According to r2SCAN, Ni substituting for Si (site 2 of 3) in SrSi6 [Cmcm] (1 in 36) has a substitutional energy of -1.50 eV. According to HSE06, Co5Pd4Ni [P3m1] (remark: doubtful: the cell isn't fully relaxed) has a near-Fermi-level density of states (DOS, window half-width ≈ 0.4 eV) of 0.445 states/eV per atom, a spin polarization P close to the Fermi level of -43.78 % and a highest spin magnetic moment among all atomic sites of 2.330 μ_B.